DFT results

substrate-free film of 7 cation planes cut parallel to (100) from a halite-type MgO crystal (Fm-3m), 3×3 cell with bare faces: 1 Sr substituted for Mg, 79 Å² cell, dopant layer = 2nd cation layer from the surface by LDA on r2SCAN+rVV10 geometries (remark: the same calculation in r2SCAN+rVV10 missed its lab check) → segregation energy relative to the film centre, negative if favourable -0.111 eV per Sr
free-standing (110)-cut membrane of rutile-structured TiO2 (P42/mnm) comprising 6 cationic layers, 2×1 cell, bare, 1 Sr_Ti + 1 V_O per 38 Å² cell, dopants in the second cation layer by one-shot HSE06 on r2SCAN+rVV10 orbitals and geometries (remark: the same calculation in r2SCAN+rVV10 missed its lab check) → segregation energy relative to the film centre, negative if favourable -0.308 eV per Sr